1. AuSi4 (#68): PET-OMat-S (machine-learned potential) formation enthalpy 0.27 eV per atom
2. NiCu2Hg (#123): PW91 formation enthalpy 0.12 eV per atom
3. ScGa2N3 (#156): DFT-PBE (remark: doubtful: it includes the strain energy of another functional's geometry) formation enthalpy -0.78 eV per atom
4. NbBGe2 (#160): WC (remark: doubtful: it includes the strain energy of another functional's geometry) formation enthalpy 0.12 eV per atom